First-principles data

a free-standing (011) slab of monoclinic (P21/c) HfO2 with 7 cation layers (clean slab) was studied in r2SCAN on r2SCAN+rVV10 geometries (remark: not checked against measurements), where its specific surface energy (mean of both faces) equals 1.91 J m-2, its energy with respect to the bulk monoclinic (P21/c) phase equals 634.1 meV per cation and its absolute vacuum-level difference between the two surfaces equals 0.49 eV. a freestanding ZrO2 membrane with (110) faces and 6 cation layers, derived from the tetragonal P42/nmc polymorph (orientation given for a 3.6 × 3.6 × 5.2 Å bulk cell, each surface with 1 NH in place of 1 O per 26 Å²) was studied in LDA on r2SCAN+rVV10 geometries (remark: not checked against measurements; it may have no barrier to the lower form; only metastable), where its specific surface energy (mean of both faces, relative to the crystal and free NH3 and H2O at 0 K) equals 2.69 J m-2, its formation energy relative to bulk monoclinic P21/c and gas-phase NH3 and H2O at 0 K equals 794.8 meV per cation and its formation energy per NH replacing one O of the pristine slab, using NH3 and producing H2O (negative if favorable) equals 0.887 eV. Within r2SCAN on r2SCAN+rVV10 geometries, an isolated slab with 8 metal-atom layers built from bulk ferroelectric Pca21 Hf0.5Zr0.5O2 in the (100) orientation ([001] polar axis, Hf and Zr on alternating atomic planes, pristine surfaces) (remark: not checked against measurements) is found to have a specific surface energy (mean of both faces) of 1.61 J m-2, an energy with respect to the bulk monoclinic (P21/c) phase of 374.8 meV per cation, an energy of the uncleaved crystal above the bulk monoclinic phase (space group P21/c) of 54.6 meV per cation and a vacuum level (VL) offset of the +P face with respect to the −P face of -0.30 eV.